Ni2Cu5 [Immm, No. 71] / r2SCAN / electronic density of states near the Fermi level (within about 0.4 eV): 0.660 states/eV per atom
Al4CO4 [Cmc2_1, No. 36], (010) facet, 8.6 Å film / r2SCAN / ionization potential: 5.71 eV